DFT results

Experimentally, unstrained AgAlSe2 (chalcopyrite, I-42d) has a band gap of 2.55 eV. Calculations on AgAlSe2 [P3m1] (-1.5% uniaxial strain along [1-100]) with mTASK yield a computed band gap of 2.4 eV. With rev-vdW-DF2, we obtain for intermetallic IrCu [No. 141] a volume of 13 Å³ per atom.